Within r²SCAN+rVV10, Rb4AsBr3(0 0 1) (space group P21, #4) is found to have a surface energy γ of 0.14 J m⁻². The (11-21) surface of Zr6O2N (space group P-31m) was studied in r²SCAN, where its surface energy γ equals 1.69 J m⁻². BaCuGa(1 0 0) (space group C2/m, #12) was studied in r²SCAN, where its surface energy γ equals 0.73 J m⁻². Within r²SCAN, tungsten aluminum boride MAB phase(1 7 0) is found to have a surface energy γ of 2.17 J m⁻². Sr3Ge2Te6(01-12) (space group R-3c, #167) was studied in r²SCAN (remark: may be polar), where its surface energy γ equals 0.33 J m⁻². Co23OsPt8(0 1 0) (space group Amm2, #38) was studied in r²SCAN, where its surface energy γ equals 2.37 J m⁻². Within PBEsol, VPtB3(1 7 0) (space group Cmcm, #63) is found to have a surface energy γ of 1.56 J m⁻². Cs2LiAlAs2(0 1 0) (space group Ibam, #72) was studied in r²SCAN, where its surface energy γ equals 0.07 J m⁻².